DFT results

AgNaCdSiS4 (No. 82)
functional: MACE-MPA-0 (machine-learned potential)
enthalpy of formation: -0.67 eV/atom

ordered Rb0.5K0.5H (No. 160)
functional: AM05
remark: doubtful: it includes the strain energy of another functional's geometry
enthalpy of formation: -0.12 eV/atom

Cu2MnGeS2Te2 (Fmm2)
functional: HSE06
enthalpy of formation: -0.44 eV/atom

SiO2 (silica) (No. 182)
functional: MACE-MPA-0+D3(BJ) (machine-learned potential)
enthalpy of formation: -2.98 eV/atom
experiment: SiO2 (alpha quartz, P3121): formation enthalpy -910.94 kJ/mol

KNaI2Cl4 (No. 2)
functional: PBEsol
enthalpy of formation: -1.14 eV/atom

Ag2WSe4 (No. 121)
functional: rev-vdW-DF2
enthalpy of formation: -0.16 eV/atom

Zr3AuAl3Si2 (P-62m)
functional: PBEsol
enthalpy of formation: -0.69 eV/atom

YPdAs (F-43m)
functional: r2SCAN
enthalpy of formation: -1.23 eV/atom